When MgO in Fm-3m (in shear on (001) along [100], other stresses relaxed) is calculated with r2SCAN, the d(Mg–O) of the most stretched bond at shear strain γ = 0% is 2.098 Å, the d(Mg–O) of the most stretched bond at shear strain γ = 1.4% is 2.098 Å, the d(Mg–O) of the most stretched bond at shear strain γ = 3.5% is 2.101 Å, the d(Mg–O) of the most stretched bond at shear strain γ = 7% is 2.111 Å, the d(Mg–O) of the most stretched bond at shear strain γ = 10.5% is 2.129 Å and the d(Mg–O) of the most stretched bond at shear strain γ = 14% is 2.157 Å.